DFT results

1. SrAg2 (Imma, #74): DFT-PBEsol magnetic moment 0.00 μB per atom
2. La2Pt6Al (R-3m, #166): DFT-r2SCAN shear modulus 38 GPa, modulus of elasticity in tension 105 GPa
3. Ca18Ga17SbSe18S27 (P3m1, #156): vdW-DF-cx E_form -1.31 eV per atom
4. Ag2Al2TeS3 (C2, #5): r2SCAN+rVV10 magnetic moment 0.00 μB per atom